Simulation summary

Calculations on an I atom (bonded to Ge; one of 4 alike) of gaseous germanium tetraiodide (GeI4) (isolated, in vacuum) with all-electron r2SCAN ΔSCF on r2SCAN+rVV10 geometries yield an I 3d5/2 core-level shift (CLS) from the line of I bound to H in gas-phase HI of -1.04 eV.
With r2SCAN ΔSCF on r2SCAN+rVV10 geometries, we obtain for an I atom (bonded to Hf; accepting an H bond from N; one of 3 alike) of intact adsorbed HfI4 on amorphous Si₂N₂O surface bearing 1.7 NH₂, 3.4 OH and 3.4 NH nm⁻² (adsorbate coverage of 0.85 per nm²) (remark: not checked against measurements; one small patch, and a learned potential made the glass; the surface is metastable, as it has a lower form; a bond of the surface opens) an I 3d5/2 core-level shift (CLS) from the line of I bound to Hf in gas-phase HfI₄ of -2.52 eV, an initial-state component of the I 3d5/2 binding energy shift with respect to I bound to Hf in gaseous HfI₄ of -1.68 eV and an electronic relaxation part of the iodine 3d5/2 XPS shift, referenced to I attached to Hf in HfI₄ vapour of -0.84 eV.
Calculations on an I atom (bonded to Hf of the surface; accepting an H bond from O) of reacted SiI4 (split into I3Si (on O) and I (on Hf)) on a-HfO₂ (6.7 OH/nm²) (adsorbate coverage of 0.84 per nm²) with PBEsol ΔSCF on r2SCAN+rVV10 geometries (remark: not checked against measurements; one small patch, and a learned potential made the glass; other products may be lower) yield an I 3d5/2 core-level shift (CLS) from the line of I bound to Si in gas-phase SiI₄ of -3.58 eV.